First-principles data

compound & case & method & remark & result \\
\hline
amorphous InGaZnO4 & In atom (neighbours O at 2.06, 2.22, 2.31 and 2.41 Å; H at 1.88 Å; nearest metal Ga at 3.28 Å; 1.77 Å from the defect) at an O vacancy with one H 2.9 Å away (charge 0; as H on metal; the missing O was bonded to 3 In and 1 Ga; the metals nearest to the vacant site are In at 1.8 Å, In at 2.2 Å, Ga at 2.2 Å, In at 3.4 Å and In at 3.6 Å) & LAK on r2SCAN geometries & a learned potential made the glass; it may ionize in a larger cell; this form is never the stable one in HSE06 & net s spin on the atom (in its PAW sphere) 0.049 electrons; net p spin on the atom (in its PAW sphere) 0.050 electrons; net d spin on the atom (in its PAW sphere) 0.007 electrons \\
amorphous In-Zn oxide (In:Zn = 1:5) & In atom (neighbours O at 2.13, 2.15, 2.17, 2.23, 2.32 and 2.36 Å; nearest metal Zn at 3.15 Å; 5.19 Å from the defect) at an O vacancy with one H 2.7 Å away (charge 0; as H on metal; the missing O was bonded to 1 In and 2 Zn; the metals nearest to the vacant site are In at 1.7 Å, Zn at 2.2 Å, Zn at 2.5 Å, Zn at 2.6 Å and Zn at 3.1 Å) & LAK on r2SCAN geometries & a learned potential made the glass; this form is never the stable one in HSE06 & net s spin on the atom (in its PAW sphere) -0.001 electrons; net p spin on the atom (in its PAW sphere) 0.000 electrons; net d spin on the atom (in its PAW sphere) 0.001 electrons \\
amorphous In-Ga-Zn-O (In:Ga:Zn = 1:4:1) & In atom (neighbours O at 2.11, 2.14, 2.19, 2.21, 2.33 and 2.45 Å; nearest metal Ga at 3.04 Å; 4.19 Å from the defect) at an O vacancy holding one H (charge 0; as H on metal; the missing O was bonded to 2 Ga and 1 Zn; nearest metals Ga at 1.8 Å, Ga at 1.9 Å, Zn at 2.1 Å, Zn at 3.5 Å and In at 3.7 Å) & HSE06 on r2SCAN geometries & a learned potential made the glass; it may ionize in a larger cell; this form is never the stable one in HSE06 & net s spin on the atom (in its PAW sphere) 0.002 electrons; net p spin on the atom (in its PAW sphere) 0.000 electrons; net d spin on the atom (in its PAW sphere) 0.000 electrons \\
amorphous-phase Ga$_2$O$_3$ & O atom (neighbours Ga at 1.83 Å (which has 3 O), Ga at 1.89 Å (3 O), Ga at 2.01 Å (6 O); 2.16 Å from the defect) at an O vacancy with one H 2.9 Å away (charge 0; as H on metal; the missing O was bonded to 3 Ga; the metals nearest to the vacant site are Ga at 1.4 Å, Ga at 1.8 Å, Ga at 2.6 Å, Ga at 3.4 Å and Ga at 3.5 Å) & LAK on r2SCAN geometries & a learned potential made the glass; this form is never the stable one in HSE06 & net s spin on the atom (in its PAW sphere) 0.005 electrons; net p spin on the atom (in its PAW sphere) 0.069 electrons \\